Crystal & Space group & System & Theory & VBM depth below vacuum [eV] & experiment \\
\hline
Sr3Hf2O7 & Ccce, orthorhombic & (010) face & r²SCAN & 4.4 & - \\
Sr4Cu2O7 & Cmmm & (110) surface & r2SCAN+rVV10 & 2.8 & - \\
Cu3Mg2AsO6 & R-3c, rhombohedral & (11-20) face & r²SCAN & 5.0 & - \\
La2MgGeO6 & P21/c & (11-2) surface & r²SCAN & 6.4 & - \\
SrCuScS3 & Cmcm, orthorhombic & (130) face & r²SCAN & 4.3 & - \\
monoclinic N2O4 & P21/c, monoclinic & (100) face & r2SCAN+rVV10 & 7.8 & - \\
BaMgO2 & P3121, trigonal & (10-10) face & r²SCAN & 3.3 & - \\
TiO2-II & Pbcn & (111) surface & r²SCAN & 7.5 & TiO2 (anatase, I41/amd): ionisation energy = 7.3 eV (valence band maximum relative to vacuum) \\